First-principles data

Formula	Space group	Theory	Calculated band gap [eV]
Ag1 Co4 Mn1 Se8	No. 216	r2SCAN-L	0.00
Ag2 Al6 As1 P3 Te4	No. 42	HSE06	1.30